First-principles data

Crystal & Symmetry & Theory & Remark & net magnetic moment μ [Bohr magnetons per atom] \\
\hline
Ni$_{15}$Al$_{4}$Sb & #123 & r²SCAN & the magnetic order is undecided & 0.00 \\
Ac2NiVO6 & C2/m & r²SCAN & the magnetic order is undecided & 0.30 \\
La$_{3}$Pd$_{2}$Au$_{2}$Zn$_{4}$ & #71 & r²SCAN & - & 0.00 \\
Cs$_{2}$Al$_{2}$U$_{3}$O$_{13}$ & #166 & r2SCAN+U & - & 0.00 \\
Zr3Os3SiB2 & P-62m & r²SCAN & - & 0.00 \\
PtCaH6 & F-43m & r²SCAN & - & 0.00 \\
LiSiON & Pca21 & r²SCAN & - & 0.00 \\
KSi$_{2}$O$_{4}$Cl & #166 & r²SCAN & - & 0.00 \\